First-principles data

Q: What does OFR2 give for cubic NiMn$_{2}$Cr (Fm-3m) (remark: doubtful)?
A: The enthalpy of formation is -0.02 eV atom⁻¹.

Q: What does r2SCAN+rVV10 give for orthorhombic V$_{2}$Na$_{2}$Br$_{5}$Cl (Amm2) (remark: not the ground state; doubtful)?
A: The hole effective mass (harmonic mean over directions) is 2.510 mₑ.

Q: What does Stillinger-Weber (force field) give for orthorhombic Cd$_{3}$Se$_{2}$Te (C222)?
A: The mean atomic volume is 29.7 Å³ per atom.

Q: What does PBEsol give for tetragonal Al$_{6}$RhIrTi (P4mm) (remark: without LO-TO splitting)?
A: The ω$_{max}$(Γ) is 404 cm⁻¹.

Q: What does PBEsol give for rhombohedral GeSi$_{8}$C (R3m) ((10-10) in-plane biaxial strain of +1.5%, no out-of-plane cell relaxation)?
A: The lowest zone-center optical phonon frequency (negative if imaginary) is 70.16 cm⁻¹.

Task: estimate the MACE-MPA-0 (machine-learned potential) result for monoclinic La$_{6}$Sb$_{3}$SeS$_{2}$ (C2/m).
Answer: bulk modulus 60 GPa

Task: estimate the PBEsol result for cubic Sc$_{3}$LaS$_{4}$ (Pm-3m) ((001) in-plane biaxial strain of +1.5%, no out-of-plane cell relaxation).
Answer: electronic density of states near the Fermi level (within about 0.2 eV) 0.582 states/eV per atom, E$_{strain}$ 7.011 meV/atom and mean in-plane normal stress in the tension-positive convention 3.656 GPa

Q: What does HSE06 give for tetragonal AgCuSrTe$_{2}$ (I-4m2)?
A: The calculated band-gap energy is 1.24 eV.